Simulation summary

Formula	Space group	Case	Method	Remark	Result
Cd4Hg2SeSTe4	C222	-	PET-OMat-S (machine-learned potential)	-	ΔEf -0.40 eV per atom
MgRuO4	P2/c	-	r2SCAN	-	lattice parameter a 4.522 Å; lattice parameter b 5.599 Å; unit-cell parameter c 5.039 Å; crystallographic density Dx 4.933 g cm⁻³; mean NN distance 1.888 Å; lattice angle β of the conventional cell 92.13 °
double perovskite Cs2NaBiF6	-	neutral interstitial H atom (H_i), 30-atom cell	HSE06	-	theoretical largest energy gap near the Fermi level 3.624 eV; theoretical energy separation between the highest filled and lowest empty states 1.841 eV; total spin moment per cell 1 Bohr magnetons; maximum site-projected spin moment 0.421 Bohr magnetons
Ga2Al2BAs5	R3m	-	HSE06	-	ΔEf -0.32 eV per atom
Ag2CdSnTe3Se	Cm	-	r2SCAN	doubtful: the gap is so narrow that the bands may be crossed or inverted	theoretical bandgap 0.11 eV
AgCuAu2Sn2	Cmme	-	PET-OMat-S (machine-learned potential)	-	K0 85 GPa
cubic antiperovskite Ba3SnN	-	-	HSE06	-	DOS within ~0.4 eV of EF 1.059 states/eV per atom
Ta5W4Pd	P4/mmm	-	r2SCAN+SOC	-	theoretical bandgap 0.00 eV